Simulation summary

[PBE] hexagonal dinickel germanide (Ni2Ge) (space group P63/mmc), using the Pd2Ge cell parameters: total magnetic moment per atom = 0.0 μB per atom
[PBE+U] filled skutterudite EuOs4Sb12: total magnetic moment per atom = 0.4 μB per atom [measured: saturation moment per atom = 0.353 μB (filled skutterudite, single crystal, printed per Eu)]
[PBE] tetragonal CoCu (space group P4/mmm): total magnetic moment per atom = 0.8 μB per atom
[PBEsol] orthorhombic Fe2PtPdNi4 (space group Pmmm), under biaxial strain of +2% in the (001) plane: total magnetic moment per atom = 1.2 μB per atom